Relaxed structures from a DFT study of the aqueous cleavage of the Si-O bond of SiF3-OSO2OH (a cluster model of SiO2 in sulfuric acid) by water; 3 further explicit waters

They can include metastable forms and fragments. Learned potentials proposed many of the starting structures.

An intermediate (3 F, 9 H, 8 O, 1 S and 1 Si atoms, singlet), relaxed in B3LYP-D4 in a continuum of water:
22
pbc="F F F"
O -2.308 -0.816 0.154
S -1.76 -0.108 1.325
O -1.115 -1.047 2.27
O -2.724 0.738 1.995
O -0.579 0.757 0.799
Si -0.39 1.832 -0.595
F -0.03 2.601 -2.028
F -1.973 2.327 -0.595
F 0.151 3.079 0.346
O 1.677 -1.482 -0.61
O 1.353 1.14 -0.63
O -0.874 0.335 -1.665
O 1.07 -2.182 1.799
H 1.479 0.142 -0.638
H 2.563 -1.757 -0.902
H 1.055 -1.895 -1.235
H 1.921 1.51 -1.328
H 0.157 -1.701 1.988
H -1.518 -0.263 -1.181
H -1.251 0.554 -2.535
H 1.361 -1.936 0.849
H 1.735 -1.826 2.418

An intermediate (3 F, 9 H, 8 O, 1 S and 1 Si atoms, singlet), relaxed in B3LYP-D4 in a continuum of water:
22
pbc="F F F"
O 1.48 -2.025 -1.012
S 1.331 -1.937 0.542
O 0 -2.392 0.915
O 2.429 -2.679 1.087
O 1.462 -0.458 0.822
Si 0.447 0.882 1.619
F 0.393 0.02 3.026
F 1.872 1.653 1.951
F -0.484 2.137 2.163
O 0.22 -0.011 -2.05
O -1.077 0.013 1.071
O 0.437 1.677 -0.07
O -2.335 0.372 -1.185
H -0.984 -0.973 1.078
H -0.767 -0.005 -1.996
H 1.048 2.425 -0.185
H -1.578 0.251 0.223
H 0.477 1.098 -0.898
H 0.948 -1.295 -1.487
H 0.46 0.229 -2.96
H -2.688 1.255 -1.385
H -3.089 -0.236 -1.27
